First-principles data

Task: estimate the rev-vdW-DF2 result for the band of the Si-O stretch of OH bonded to Si (mixed with the bend of OH bonded to Si; motion of the slab's own bonds; one mode per cell) at the reacting site after the step O-HfCl3* + H → O-HfCl2* + HCl (earlier: HfCl4 binds at O-H and loses Cl as HCl) on α-cristobalite SiO2(101) with 4.9 single silanols per nm² (1.6 nm² cell) (remark: such values missed their lab check in r2SCAN+rVV10; the product may have lower forms; less sure, as it couples to atoms that were held).
Answer: harmonic frequency 854 1/cm

Task: estimate the rev-vdW-DF2 result for the band of the rock of GeH3 bonded to Ge (2 modes per cell) at the reacting site after the step GeH4(g) → GeH3* + H* (at two bonded surface atoms (bare Ge and bare Ge)) on otherwise H-terminated Si(110) (cell area 1.3 nm²) (remark: the product may have lower forms).
Answer: intensity-weighted mean harmonic frequency 451 1/cm

Task: estimate the rev-vdW-DF2 result for the band of the symmetric N-H stretch of weakly hydrogen-bonded NH2 bonded to Hf and Si (the higher in wavenumber of 2 such; one mode per cell) at the reacting site before the step N-HfCl(NH2)2* + NH3 → N-Hf(NH2)3* + HCl (earlier: HfCl4 binds at N-H and loses Cl as HCl, then NH3 replaces the grafted group's Cl with NH2, releasing HCl (twice)) on β-Si3N4(0001) (NH2: 6.0 nm⁻², NH: 6.0 nm⁻²) (cell area 1.5 nm²) (remark: such values missed their lab check in r2SCAN+rVV10).
Answer: harmonic frequency 3393 1/cm